Simulation summary

According to HSE06+D3, SiSSe [C2/m] has an a of 11.81 Å, a b-axis length of 5.692 Å, a c-axis lattice parameter of 5.673 Å and a cell angle beta (conventional cell) of 118.4 deg. According to r2SCAN, Pt7Cu2 [P-31m] has an a of 4.738 Å and a c-axis lattice parameter of 6.747 Å.